{"formula": "Ga5Al3Te3Se5", "sg": "P3m1, trigonal", "xc": "MACE-MPA-0+D3(BJ) (machine-learned potential)", "elastic constant C44 [GPa]": 12.61, "Poisson's ratio (Hill average)": 0.266}